First-principles data

When RuCp2 adsorbed on Si(100)-(2×1), with one Cl on each dimer atom (not dissociated, surface concentration 0.85E14 cm-2) is calculated with r2SCAN+rVV10, the net Bader charge on the adsorbate is 0.04 e and the vacuum level shift on adsorption is -0.22 eV.
When a carbon interstitial in Ti (titanium) in P63/mmc (energetically preferred site, surrounded by 6 Ti, C chemical potential set by diamond) is calculated with PBEsol on rescaled r2SCAN geometries (remark: the same calculation in r2SCAN missed its lab check on heats of solution), the solution energy (without zero-point energy) is -1.64 eV.
We ran rev-vdW-DF2//r2SCAN+rVV10 on the reaction O-H* + HfCp2Cl2 → O-Hf(C5H5)2Cl* + HCl (HfCp2Cl2 = dichlorobis(cyclopentadienyl)hafnium) at a full inhibitor layer of acetic acid (bound by AcOH + OH* → C2H3O2* + H2O; 3.4 per nm²) on amorphous SiO2 with 4.1×10¹⁴ OH/cm² (1.45 nm² of surface per supercell) (remark: not checked against measurements; a spectator ligand has slipped on or left its metal; one patch of a glass that a learned potential made; the slab has a lower form) and found that its reaction energy (from the separated reactants to the adsorbed products) is 1.06 eV and its reaction energy (from the separated reactants to the separated products) is 1.40 eV.
When the reaction Hf* + 4 F* + 3 C2H6(g) → Hf vacancy + HfF(C2H5)3(g) + 3 HF(g) at a top Hf atom (originally bonded to already come out onto the surface, 6.3 Å from its site, and has 6 F) on HfO2(-111) (monoclinic, fluorinated surface, 18.3 F/nm²) (reconstructed surface, 1.31 nm² cell) is calculated with rev-vdW-DF2//r2SCAN+rVV10 (remark: r2SCAN+rVV10 missed its lab check on which materials etch; the surface has many rebuilt forms, and lower ones may exist; the surface is metastable, as it has a lower form), the overall reaction energy per atom removed is 9.53 eV.